rev-vdW-DF2//r2SCAN+rVV10 gives the etch step (*N)2(*NH)Si(OH) + H2O(g) → (*N)(*NH)Si(OH)2 + *NH (H2O breaking the Si-N back bond (to *N)) on β-Si$_3$N$_4$(0001) with 6.0 × 10¹⁴ OH/cm² and 6.0 × 10¹⁴ NH/cm² (A$_{cell}$ = 1.50 nm²) (remark: not checked against measurements; the surface is metastable, as it has a lower form) an adsorption energy before reaction (negative if bound) of -0.58 eV, a reaction energy (from the separated reactants to the product) of 0.65 eV and a reaction energy (from the separated reactants to the product, at the best site found) of 0.07 eV.
ωB97M-V/SMD//B3LYP-D4 with no outer waters gives the [Ce(C$_2$H$_5$O$_7$P$_2$)(OH)(H$_2$O)$_5$]⁻ anion in water (square antiprismatic, doublet, ligand bound by 2 phosphoryl O, protonated at alcohol O and phosphoryl O; ligand, in any protonation state: 1-hydroxyethane-1,1-diphosphonate) an intrinsic atomic orbital charge on Ce of 1.38 e, an intrinsic atomic orbital charge on the 1-hydroxyethane-1,1-diphosphonate ligand of -2.22 e, a mean intrinsic atomic orbital charge per water ligand of 0.07 e, an intrinsic atomic orbital charge on the hydroxide ligand of -0.53 e, an intrinsic atomic orbital charge on the most positive H of 0.425 e and a spin population on Ce of 1.01.
transition-state theory on r2SCAN+rVV10 gives the reaction Si-Si + H2O → Si-OH + H-Si of one molecule with one Si-Si bond in Si$_{52}$N$_{56}$H$_{16}$ supercell representing Si-rich amorphous SiN:H with 13 at% H (attack on Si bonded to 3 N and 1 Si at one representative 2.34 Å bond, displacing Si bonded to 2 N and 2 Si at 98°, 118° and 121° to the breaking bond) (remark: not checked against measurements; the glass is a bond-switching model; leaves out any barrier to the bond's final parting; no tunnelling or back reaction) a log10 of the prefactor in s⁻¹ (including the zero-point term, 25 °C) of 15.5, a log10 of the rate constant in s⁻¹ (once the molecule is beside the bond, 400 °C) of 6.6, a log10 of the rate per bond in s⁻¹ (in equilibrium with the gas at 1 bar, 400 °C) of -7.0, a log10 of the prefactor in s⁻¹ (including the zero-point term, 400 °C) of 14.0, a log10 of the rate constant in s⁻¹ (once the molecule is beside the bond, 900 °C) of 9.3 and a log10 of the rate per bond in s⁻¹ (in equilibrium with the gas at 1 bar, 900 °C) of -1.8.
r2SCAN meta-GGA gives InGaZnO$_4$ (R3m) containing 1.4×10²¹ cm⁻³ of Sb_Ga defects (11.1% of Ga sites) (ordered uncharged dopants in a crystal with separate gallium and zinc layers, r2SCAN-optimized lattice of the undoped material, spin-orbit effects ignored) (remark: not checked against measurements) a shift of the valence band edge on doping (aligned at the host's cores) of 0.000 eV, a spectral weight kept by the valence band edge of 97 % and a share of the valence band edge on Sb of 0.1 %.
HSE06-D3(BJ)//r2SCAN+rVV10 predicts that the reaction O-H* + WOCl4 → O-WOCl3* + HCl on amorphous Al$_2$O$_3$ with 7.2×10¹⁴ OH/cm² (in-plane cell area 1.11 nm²) (remark: not checked against measurements; one patch of a glass that a learned potential made; other bonds change too; the slab has a lower form) has a reaction energy (from the separated reactants to the adsorbed products) of -1.97 eV, a reaction energy (from the separated reactants to the separated products) of -1.44 eV and a desorption energy of the gaseous product of 0.53 eV.
r2SCAN meta-GGA predicts that In2O3 (Ia-3) with W on 6.25% of the In sites (1.9×10²¹ cm⁻³) (periodic array of neutral dopants, site beside 6 O, at the undoped r2SCAN lattice, site symmetry 2, no spin-orbit coupling) (remark: not checked against measurements; another form is close in energy, and other methods may prefer it) has a shift of the valence band edge on doping (aligned at the host's cores) of -0.131 eV, a spectral weight kept by the valence band edge of 87 %, a share of the valence band edge on W of 0.2 %, a spin splitting of the valence band edge (minority minus majority) of 0.023 eV, a shift of the conduction band edge on doping (aligned at the host's cores) of 0.031 eV and a spectral weight kept by the conduction band edge of 98 %.
scalar-relativistic ωB97M-V gives the Ba + La system (two neutral atoms in free space) (spin treatment: unrestricted, state: lowest found) (remark: unlike r2SCAN's) a net number of unpaired spins (0.4 Å apart) of 1, a net number of unpaired spins (0.7 Å apart) of 3, a net number of unpaired spins (1.5 Å apart) of 3, a net number of unpaired spins (1.6 Å apart) of 3, a net number of unpaired spins (2.2 Å apart) of 1 and a net number of unpaired spins (2.4 Å apart) of 1.
PBE0-D3(BJ) predicts that the gas-phase reaction NiCl2(cod) → NiCl(cod) + Cl (cod: 1,5-cyclooctadiene) (remark: a ground state's spin is unsure) has a Ni-Cl distance to the leaving ligand in the reactant of 2.181 Å, a total Wiberg-Mayer bond order to the leaving ligand of 0.47, a relaxed force constant of the bond that breaks of 166 N/m, a Bader charge on the leaving ligand in the reactant of -0.64 e and an electronic dissociation energy to unrelaxed fragments of 349 kJ/mol.
transition-state theory on optB88-vdW//r2SCAN+rVV10 gives HfCl4 adsorbed on a full inhibitor layer of aniline (bound by aniline + OH* → C6H6N* + H2O; 3.9 per nm²), less one molecule per cell, on amorphous Ta$_2$O$_5$ with 4.7×10¹⁴ OH/cm² (in-plane cell area 1.27 nm²) (remark: not checked against measurements; one patch of a glass that a learned potential made; the slab has a lower form; with estimated vibrations) a Arrhenius activation energy of molecular desorption (250 °C) of 1.13 eV, a log10 of the rate constant of molecular desorption in s⁻¹ (150 °C) of 4.2, a log10 of the rate constant of molecular desorption in s⁻¹ (250 °C) of 6.8 and a log10 of the rate constant of molecular desorption in s⁻¹ (350 °C) of 8.6.
CCSD(T)//PBE0-D3(BJ) predicts that the gas-phase reaction Al(CH2CHCH2)Cl2 → Al(CH2CHCH)Cl + HCl (remark: the same calculation in ωB97M-V missed its lab check on main-group barriers; the saddle lies below the separated products) has an activation enthalpy at 298 K (one step) of 225.2 kJ/mol.
optB88-vdW//rev-vdW-DF2 predicts that the reaction Al(acac)(CH3)* → Al(acac)* + CH3* on Mo(110) (acac: acetylacetonate) (remark: the same calculation in rev-vdW-DF2 missed its lab check) has an activation barrier from the adsorbed reactant of 1.10 eV.
r2SCAN+rVV10 gives an Ag monomer on Ag(111) a distance to the nearest Ag atom (at its lowest site) of 2.71 Å, a height above the clean surface's outermost atom (at its lowest site) of 2.09 Å, a Bader charge (at its lowest site) of 0.02 e, a magnitude of its Hirshfeld spin moment (at its lowest site) of 0.00 μB and an energy in the hcp hollow less that in the fcc hollow of 0.005 eV.
ωB97M-V//r2SCAN+rVV10 predicts that GaCl3 adsorbed on amorphous SiO$_2$ with 4.1×10¹⁴ OH/cm² (in-plane cell area 1.45 nm²) (remark: not checked against measurements; one patch of a glass that a learned potential made; the slab has a lower form) has a molecular adsorption energy (negative if bound) of -1.32 eV.
r2SCAN+rVV10 predicts that an inhibitor layer of hexamethyldisilazane (bound by SiMe3(NHSiMe3) → Si2C6H18N* + ½ H2) on pristine Cu(111) (1.48 nm² surface unit cell, packing density 0.7 molecules/nm²) (remark: this layer may not form) has a work function of 4.00 eV.
DFT-LDA predicts that wz-Al$_{0.67}$Sc$_{0.33}$N with a cation-site Ga concentration of 16.7% ((0001) film, 0% epitaxial strain, one Al$_{24}$Sc$_{16}$Ga$_8$N$_{48}$ SQS supercell) (remark: not checked against measurements) has a static permittivity perpendicular to c (at fixed strain) of 10.09 and a static permittivity along c (at fixed strain) of 13.72.
transition-state theory on optB88-vdW//r2SCAN+rVV10 gives the reaction Ru(tmm)(CO)3 → C7H5O3Ru* + H* (by C-H scission; Ru(tmm)(CO)3 = tricarbonyl(trimethylenemethane)ruthenium) at a full inhibitor layer of butanal (bound by butanal → C4H7O* + ½ H2; 3.8 per nm²) on pristine Ru(0001) (in-plane cell area 1.57 nm², pressure of the gas 10 Pa) (remark: not checked against measurements; the inhibitors move aside, over an unknown barrier; with estimated vibrations) a Arrhenius activation energy of the reaction from the adsorbed state (250 °C) of 0.98 eV, a log10 of the rate constant of the reaction from the adsorbed state in s⁻¹ (250 °C) of 3.0, a log10 of the reverse rate constant in s⁻¹ (250 °C) of 6.7 and a log10 of the reaction probability per collision (250 °C) of -8.6.
optB88-vdW on rev-vdW-DF2 geometries predicts that an ordered monolayer of the thiol C11H24OS (R-SH → RS* + ½ H2, R = 11-hydroxyundecyl) on bare TiN(100) (3.74 molecules per nm², 1 per cell) (remark: this kind of calculation missed its lab check; such changes were mostly too negative; noisy by about 0.05 eV) has a change in work function on coating of 0.85 eV.
r2SCAN meta-GGA gives a $\mathrm{C_{i}}$ center in m-hafnium(IV) oxide (minimum-energy configuration at every charge state) (remark: not checked against measurements) a transition level above valence band (+2/+1) of 2.70 eV, a pressure coefficient of the transition level's height above the valence band (+2/+1) of -8 meV/GPa and a pressure coefficient of the transition level's depth below the conduction band (+2/+1) of 14 meV/GPa.
harmonic transition-state theory on RPBE//rev-vdW-DF2 gives SiH$_3$N(CH$_3$)$_2$* dissociation to N(CH$_3$)$_2$* + SiH$_3$* on Mo$_3$Si(110)-Si (remark: the barrier may be too low, as DFT didn't follow the whole path) a log10 of the forward rate constant in s⁻¹ (200 °C) of -2.4, a log10 of the forward rate constant in s⁻¹ (300 °C) of 0.5, a log10 of the forward rate constant in s⁻¹ (400 °C) of 2.5, a log10 of the backward rate constant in s⁻¹ (300 °C, per site at unit coverages) of 3.4 and a log10 of the reaction probability per collision from the gas (300 °C) of -9.4.
r2SCAN on r2SCAN+rVV10 geometries predicts that one CO molecule in amorphous silicon oxycarbide with 9% C and no H (modelled as Si42C10O64) (at one cell's lowest site, centred 3.19 Å from the nearest atom of the undisturbed glass, closest contact C to O 3.03 Å) (remark: not checked against measurements; the glass is a bond-switching model; for the intact gas, which may also react with the glass) has a solution energy (from the free gas, negative if bound) of -0.14 eV.
LDA on r2SCAN+rVV10 geometries gives the 180° domain wall on (11-20) in R3c LiNb0.250Ta0.750O3 (the Y wall, one random arrangement of 220 sites) (remark: not checked against measurements) a wall energy of 78 mJ/m² and a mean barrier for the wall to move one step, held flat of 27 mJ/m².
r2SCAN with half a core hole gives an O atom (neighbours Ga at 1.92 Å (which has 5 O), Ga at 2.05 Å (5 O), In at 2.40 Å (7 O), In at 2.44 Å (6 O)) in a-InGaZnO (In:Ga:Zn = 2:1:2) (pristine, quenched model 1, 1 eV broadening, energies calibrated against the measured ZnO peak) (remark: such values missed their lab check; a learned potential made the glass) an onset of the O K-edge absorption (where the cross-section reaches 0.25 Mb) of 531.78 eV, a centroid of the O K-edge absorption (over 528 to 548 eV) of 538.58 eV, a peak energy of the O K-edge absorption (1st of 2 peaks) of 534.3 eV and a peak energy of the O K-edge absorption (2nd of 2 peaks) of 538.2 eV.
r2SCAN+rVV10//rev-vdW-DF2 gives iridium monosilicide (201) (Pnma) (outer planes as cut: Si/Si/Ir/IrSi at depths of 0.0/0.4/0.7/0.9 Å, axes: 5.6 × 3.3 × 6.3 Å) (remark: not checked against measurements) a surface energy (at mid-range chemical potentials) of 2.91 J/m2.
ωB97M-V/C-PCM//B3LYP-D4 predicts that aqueous H$_2$O$_2$ oxidation of the Si–H bond in the SiGe model cluster SiH(GeH$_3$)F–H (microsolvated by 3 additional H2O, c(etchant) = 1 mol/L, oxidation in multiple steps) (remark: this method missed its lab check; the change with temperature is unreliable) has a log10 of the Eyring rate per bond in s⁻¹ (80 °C, 1 mol/L of etchant) of -4.2.